According to LAK on r2SCAN geometries, an In atom (neighbours O at 2.12, 2.12, 2.15, 2.16 and 2.23 Å; nearest metal Zn at 3.19 Å; 3.91 Å from the defect) at an O vacancy with one H 3.8 Å away (charge 0; as H on metal; the missing O was bonded to 1 In and 2 Zn; the metals nearest to the vacant site are Zn at 1.8 Å, In at 1.9 Å, Zn at 2.1 Å, Zn at 2.5 Å and Zn at 3.2 Å) in amorphous InGaZnO4 of low density (5.24 g/cm³) (remark: a learned potential made the glass; this form is never the stable one in HSE06) has a net s spin on the atom (in its PAW sphere) of 0.002 electrons, a net p spin on the atom (in its PAW sphere) of 0.001 electrons and a net d spin on the atom (in its PAW sphere) of 0.000 electrons.